Calculations on a single cobalt impurity atom in tetragonal tungsten disilicide in I4/mmm, no. 139 with r2SCAN (remark: it replaces W; with a chemical potential of -0.94 eV for the replaced atom) yield a solution enthalpy referenced to the pure solute element of 0.76 eV. Calculations on a single zinc impurity atom in alpha-zirconium in P6_3/mmc, no. 194 with r2SCAN (remark: it replaces Zr) yield a solution enthalpy referenced to the pure solute element of -0.19 eV, a solution enthalpy at the solid solubility limit of 0.45 eV, a relaxation volume ΔV_rel of -10.6 Å³ per solute atom and a binding energy Eb of the most strongly bound adjacent solute–vacancy pair of 0.03 eV. Calculations on a dilute Ni solute in Hf5Te4 in I4/m with r2SCAN (remark: it replaces Hf; with a chemical potential of -0.25 eV for the replaced atom) yield a solution enthalpy referenced to the pure solute element of 0.51 eV. With r2SCAN, we obtain for dilute Si-site B (B_Si) in B20 iron monosilicide (remark: with a chemical potential of -0.4 eV for the replaced atom) a solution enthalpy referenced to the pure solute element of 0.87 eV. Calculations on a single cobalt impurity atom in AlZr3N in Cmcm, no. 63 with r2SCAN (remark: it replaces Al; with a chemical potential of -1.34 eV for the replaced atom) yield a solution enthalpy referenced to the pure solute element of -0.03 eV. Calculations on a single silicon impurity atom in hexagonal magnesium diboride with r2SCAN (remark: it replaces B; with a chemical potential of -0.27 eV for the replaced atom) yield a solution enthalpy referenced to the pure solute element of 0.83 eV. With r2SCAN+rVV10, we obtain for a dilute Si solute in La3HfBi5 in P63/mcm (remark: it replaces Bi; with a chemical potential of -0.48 eV for the replaced atom) a solution enthalpy referenced to the pure solute element of 0.26 eV. Calculations on a single manganese impurity atom in D019 SnFe3 with r2SCAN (remark: it replaces Fe; with a chemical potential of 0.0 eV for the replaced atom) yield a solution enthalpy referenced to the pure solute element of -0.07 eV. With r2SCAN, we obtain for a single palladium impurity atom in titanium mononitride (remark: it replaces Ti; with a chemical potential of -2.86 eV for the replaced atom) a solution enthalpy referenced to the pure solute element of 3.41 eV. With r2SCAN, we obtain for a single antimony impurity atom in antiperovskite SnSc3C (remark: it replaces Sn; with a chemical potential of -2.75 eV for the replaced atom) a solution enthalpy referenced to the pure solute element of -2.78 eV. With r2SCAN+rVV10, we obtain for a single silicon impurity atom in BiCuSr in P6_3/mmc, no. 194 (remark: it replaces Bi; with a chemical potential of -0.19 eV for the replaced atom) a solution enthalpy referenced to the pure solute element of 0.37 eV. Calculations on dilute Si-site B (B_Si) in cementite-type Pd3Si with r2SCAN (remark: with a chemical potential of -2.33 eV for the replaced atom) yield a solution enthalpy referenced to the pure solute element of -0.71 eV. Calculations on a single germanium impurity atom in dinickel boride in I4/mcm, no. 140 with r2SCAN (remark: it replaces Ni; with a chemical potential of -0.31 eV for the replaced atom) yield a solution enthalpy referenced to the pure solute element of 0.85 eV. With r2SCAN, we obtain for a single barium impurity atom in anti-ThCr2Si2-type BiLa2O2 (remark: it replaces La; with a chemical potential of -3.55 eV for the replaced atom) a solution enthalpy referenced to the pure solute element of -2.17 eV. Calculations on a single magnesium impurity atom in molybdenum ditelluride in P2_1/m, no. 11 with r2SCAN+rVV10 (remark: it replaces Mo; with a chemical potential of -0.87 eV for the replaced atom) yield a solution enthalpy referenced to the pure solute element of -0.06 eV. With r2SCAN, we obtain for dilute P-site F (F_P) in FeTiP in Pnma, no. 62 (remark: with a chemical potential of -2.33 eV for the replaced atom) a solution enthalpy referenced to the pure solute element of -1.16 eV. Calculations on a dilute Cu solute in Zr3Ti2Ga3 in P63/mcm with r2SCAN (remark: it replaces Ga; with a chemical potential of -1.44 eV for the replaced atom) yield a solution enthalpy referenced to the pure solute element of 0.20 eV. Calculations on a single silicon impurity atom in NiAs-type SnAu with r2SCAN (remark: it replaces Sn; with a chemical potential of -0.26 eV for the replaced atom) yield a solution enthalpy referenced to the pure solute element of 0.65 eV. With r2SCAN, we obtain for a single ruthenium impurity atom in awaruite (Ni3Fe) (remark: it replaces Fe; with a chemical potential of -0.51 eV for the replaced atom) a solution enthalpy referenced to the pure solute element of 0.44 eV. Calculations on a single tin impurity atom in diplatinum silicide in I4/mmm, no. 139 with r2SCAN (remark: it replaces Si; with a chemical potential of -1.88 eV for the replaced atom) yield a solution enthalpy referenced to the pure solute element of -0.30 eV. Calculations on a dilute Mn solute in CoPd in Cmcm with r2SCAN (remark: it replaces Co; with a chemical potential of 0.0 eV for the replaced atom) yield a solution enthalpy referenced to the pure solute element of -0.83 eV. Calculations on a single gold impurity atom in Co21Sc2B6 in Fm-3m, no. 225 with r2SCAN (remark: it replaces Sc; with a chemical potential of -1.66 eV for the replaced atom) yield a solution enthalpy referenced to the pure solute element of 0.58 eV. Calculations on a single aluminum impurity atom in WC-type zirconium monotelluride with r2SCAN (remark: it replaces Te; with a chemical potential of -1.75 eV for the replaced atom) yield a solution enthalpy referenced to the pure solute element of 1.02 eV. Calculations on a single aluminum impurity atom in Cu6YO8 in Fm-3m, no. 225 with r2SCAN (remark: it replaces Y; with a chemical potential of -8.09 eV for the replaced atom) yield a solution enthalpy referenced to the pure solute element of -5.18 eV.